Calculated properties

crystal; case; method; remark; result
Ge_2O≡Ge• dangling bond with added SH, near the Al2O3/Ge(001) interface; at a depth of 0.8 Å in Ge, measured from interface 1 between its upper (001) face and Al2O3; HSE06 hybrid DFT; "one site in one model; the site was built around H, so may be tight; a lower structure may be missing; not checked against measurements"; "passivation reaction energy (negative if exothermic) exchanging atoms with orthorhombic S8 and H2 molecules (Fermi level at mid-gap of Ge) -0.84 eV; passivation reaction energy ΔE_r (products minus reactants, H2S source, 1/2 H2 by-product, E_F at mid-gap of Ge) -0.41 eV"
As dangling bond (backed by two Ga and one Al) with added SH near the interface of Al2O3 on As-terminated GaAs(001); interface 2: GaAs(001)/Al2O3, lower GaAs face, As termination, 1.0 Å into GaAs; r2SCAN meta-GGA; "one site in one model; the site was built around H, so may be tight; a lower structure may be missing; the passivant also bonds to other atoms; not checked against measurements"; "passivation reaction energy (negative if exothermic) exchanging atoms with orthorhombic S8 and H2 molecules (Fermi level at mid-gap of GaAs) 0.02 eV; defect passivation reaction energy from H2S evolving 1/2 H2, exothermic negative, E_F at midgap of GaAs 0.30 eV"